formula & symmetry & system & method & result & experimental value \\
\hline
CoSi$_3$P$_4$ & I-42m & - & r2SCAN meta-GGA & density 3.20 g/cm³; energy above competing phases 120 meV/atom; cohesive energy 4.23 eV/atom; states at Fermi level 0.26 per eV per atom & - \\
Ho$_2$ScHfRe$_4$Os$_4$ & P3m1 & - & r2SCAN meta-GGA & density 16.38 g/cm³; energy above competing phases 54 meV/atom; states at Fermi level 0.72 per eV per atom & - \\
NiZr$_2$Te$_4$ (nickel zirconium telluride) & C2/m & - & r2SCAN meta-GGA & density 6.00 g/cm³; energy above competing phases 6 meV/atom; cohesive energy 4.50 eV/atom; states at Fermi level 0.04 per eV per atom & - \\
AgMg$_2$GaSe$_4$ (silver magnesium gallium selenide) & Pmn2$_1$ & - & r2SCAN meta-GGA & electronic permittivity by r2SCAN 5.42 & - \\
LuB3C3 & P-62m & - & r2SCAN meta-GGA & density 5.29 g/cm³; cohesive energy 6.89 eV/atom & - \\
RbGa3O5 & Pmma & interstitial H & r²SCAN, against HSE06's band edges & formation energy of interstitial H⁺ at the valence-band top, from H2 gas -2.21 eV & - \\
ScIrO$_4$ (scandium iridium oxide) & P2$_1$/c & - & r²SCAN+rVV10 & bulk modulus 194 GPa & - \\
Si & P2/m & - & r2SCAN meta-GGA & calculated band gap 0.71 eV & Si (cubic, Fd-3m): band gap 1.11 eV \\
CdZn$_2$F$_6$ (cadmium zinc fluoride) & Pbcn & (110) surface plane & r2SCAN meta-GGA & surface energy 0.61 J/m² & - \\
BaAlGeN$_3$ & Pmn2$_1$ & - & HSE06 hybrid DFT & formation energy -0.83 eV per atom & - \\
Hg7In2Se8S2 & P-4 & - & r²SCAN+rVV10 & density 7.40 g/cm³; energy above competing phases 39 meV/atom; cohesive energy 2.36 eV/atom & - \\
YScO$_3$ (yttrium scandium oxide) & Ibca & - & r2SCAN meta-GGA & elongation of the equilibrium shape 1.01; flatness of the equilibrium shape 1; share of the equilibrium shape on its main form of face 100 %; mean surface energy of the equilibrium shape 1.04 J/m²; formation energy of a 5 nm particle -3.706 eV per atom; sphericity of the equilibrium shape 0.85 & - \\
Cu3HfTa3O12 & R3 & - & r2SCAN meta-GGA & density 8.34 g/cm³; energy above competing phases 92 meV/atom; cohesive energy 6.42 eV/atom & - \\
Th5Be4Ga2Ge2Si3 & P3m1 & - & r2SCAN meta-GGA & magnetic moment 0.00 μB per atom & - \\
Sr$_6$Bi$_3$O (strontium bismuth oxide) & Cmc2$_1$ & (131) surface plane & r²SCAN+rVV10 & surface energy 0.51 J/m² & - \\
Na$_2$La$_2$Ti$_2$SiO$_{10}$ & I4/mmm & - & r2SCAN meta-GGA & magnetic moment 0.00 μB per atom & - \\